First-principles data

At the vdW-DF2 level, ZrV2N3 (P-3m1) shows a calculated electronic band gap of 0.00 eV.
At the PBE level, Ge3Sn2SiN8 (Pm) shows a calculated largest spacing between adjacent energy levels near the Fermi level of 1.518 eV and a calculated occupied-unoccupied gap of 1.518 eV.
According to revPBE+D3, NaK3TeSO8 (P3m1) (remark: doubtful: it includes the strain energy of another functional's geometry) has a mixing enthalpy with respect to P-3m1 K3NaS2O8 and P-3m1 K3NaTe2O8 of 17.28 meV/atom.
According to optB88-vdW, Al2GaPAs2 (Cm) (remark: doubtful: it includes the strain energy of another functional's geometry) has a heat of formation of -0.55 eV/atom.
According to PBE+D3(BJ), the Cl_Se defect (next to 3 Mo) in MoTaS2Se2 (P3m1) (substituted fraction x = 1/8) has an a of 3.285 angstrom, a c-axis lattice parameter of 12.19 angstrom, a ⟨d⟩ from the doped site to its 3 NNs of 2.482 angstrom and a relative change in mean atomic volume of -1.619 %.
According to PBE, In2Sc3N5(010) surface (Immm) (slab thickness = 6.9 Å) has a calculated E_g (direct) of 0.888 eV.
At the PBEsol level, AuPt3 (C2/c) shows a volume per atom of 15.5 Å^3/atom.
At the revPBE+D3 level, tetragonal GeO2(110) surface (slab thickness = 9.4 Å) (remark: doubtful: it includes the strain energy of another functional's geometry) shows a surface energy per unit area of 1.25 J/m².
At the SCAN level, TiNb2TaO8 (Pm) shows an electronic density of states near the Fermi level (within about 0.4 eV) of 0.479 states/eV per atom.
According to PBE0@PBE, a sheet of MoSeTe (P-3m1) (1 layer) has a calculated E_g (direct) of 2.574 eV.
At the HSE06 level, the (11-20) surface of Mg2SSe (P3m1) (8.3 Å film) shows an ionization potential (IP) of 6.98 eV.
According to r2SCAN, HgCaGeSb2 (P-6m2) has an electronic density of states near the Fermi level (within about 0.4 eV) of 0.499 states/eV per atom.